Computed values

formula, space group, case, method, result
Hf2ZrTiO8 (hafnium zirconium titanium oxide), C222, -, hybrid DFT (HSE06), calculated E_g 4.63 eV
HfSeTe, -, "P substituting for Se (P_Se) in a sheet, +2.4% in-plane biaxial strain, 8.33% P doping", DFT (PBE), height difference Δz between the highest and lowest atoms 3.635 Å; average nearest-neighbor distance at the 3-coordinate dopant site 2.535 Å; areal strain based on area per atom 0.000 %
ZrTaN2 (zirconium tantalum nitride), P-6m2, "neutral C interstitial (C_i), relative to the pure elements, supercell of 36 atoms", DFT (PBEsol), E_form 5.06 eV
sulvanite-type Cu3TaSe4, -, -, DFT (PBEsol), ΔH_f -0.48 eV/atom
MnFe2Ni3 intermetallic, Pmmm, -, DFT (PBEsol), a 2.456 Å; cell parameter along the b axis 3.542 Å; lattice parameter c 7.391 Å; mass per unit volume 8.848 g/cm3; mean distance to the closest neighbouring atom 2.451 Å; closest atom–atom distance 2.440 Å
Hg2ZnS2Se, P3m1, -, DFT (r2SCAN), mean atomic volume 24.9 Å^3/atom
Hf2ZrS4Se2, C2/m, "two-dimensional (2D) nanosheet, layer count 2", PBE+D3(BJ), calculated E_g 0.72 eV
Ti2IrNiGe2 (titanium iridium nickel germanide), Pmn21, "(100) slab, 5.8 Å slab", DFT (PBE), calculated E_g 0.00 eV
AuAg intermetallic, Pmmn, "(010) slab, 10.1 Å slab", DFT (PBEsol), work function φ 4.67 eV
Ge-III(001) surface, -, H-terminated 5.4 Å slab, hybrid DFT (HSE06), conduction band minimum below the vacuum level 3.13 eV
CoFe, Cmmm, "(010) surface, 8.0 Å film", PW91, work function φ 4.08 eV
YAuPb intermetallic, -, "film with its surfaces parallel to the (110) planes, thickness ~10 Å, Cd replacing the outermost Au atoms", DFT (PBEsol), mean distance to the closest neighbouring atom 2.906 Å; height difference Δz between the highest and lowest atoms 8.118 Å; distance from a substituted site to the nearest host atom in the film 2.922 Å